| Crystal | Symmetry | System | Method | Remark | Result |
|---|---|---|---|---|---|
| Ga2Al2N3As | Cm | +1.5% uniaxial strain along [001], other dimensions held | PET-OMAD-S (machine-learned potential) | - | strain energy per atom 2.154 meV per atom; uniaxial stress σ (positive in tension) 3.377 GPa |
| BaBiReSb | I4/mmm | - | r2SCAN | doubtful: it includes the strain energy of another functional's geometry | formation energy from the elements -0.07 eV/atom |
| Co5Pd | P-3m1 | - | EAM (force field) | without LO-TO splitting | highest phonon wavenumber at q = 0 (without LO–TO splitting) 317 cm-1 |
| Al2SSe | P-6m2 | - | PBE+D3(BJ) | - | formation energy from the elements -0.78 eV/atom |